crystal & symmetry & theory & remark & result \\
\hline
Sc2SnGeSb2Te8 & Pm & DFT (LDA) & doubtful: it includes the strain energy of another functional's geometry & energy of mixing from ScSnSbTe4 and ScGeSbTe4 in the R3m structure 3.613 meV/atom \\
Ba$_{3}$LaSn$_{2}$O$_{9}$ (barium lanthanum tin oxide) & P$\bar{3}$m1 & vdW-DF2 & - & density of states within about 0.4 eV of the Fermi level 0.723 states/eV per atom \\